Simulation summary

Q: What does ωB97M-V//ωB97X-D3(BJ) give for the gas-phase protolysis TiCp(OH)Cl2 + H2O → TiCp(OH)2Cl + HCl (remark: this method missed its lab check on activation energies; the saddle lies below the separated products)?
A: The activation enthalpy at 298 K (from separated reactants, singlet path) is 26.8 kJ/mol.

Q: What does r²SCAN-D4//ωB97X-D3(BJ) give for the protonolysis reaction GeCl4(g) + H2O2(g) → GeCl3OOH(g) + HCl(g) (remark: the same calculation in ωB97M-V missed its lab check on activation energies)?
A: The activation enthalpy at 298 K (from separated reactants, singlet path) is 72.3 kJ/mol.

Task: estimate the PBE0-D3(BJ)//ωB97X-D3(BJ) result for the gas-phase reaction CoCp2 + Si(NH2)4 → Co(NH2)Cp + Si(NH2)3(cyclo[CHCHCHCHCH]) (second reactant: a molecular model of an amino group; surface modeled: silicon nitride) (remark: not checked against measurements; the saddle lies below the separated products; another of the model's groups binds in the highest saddle, which may lie too low).
Answer: activation enthalpy at 298 K (from separated reactants, quartet path) 106.1 kJ/mol

Q: What does ωB97M-V//ωB97X-D3(BJ) give for the gas-phase protolysis WOCl3F + HCl → WOCl4 + HF (remark: this method missed its lab check on activation energies)?
A: The activation enthalpy at 298 K (from separated reactants, singlet path) is 45.7 kJ/mol.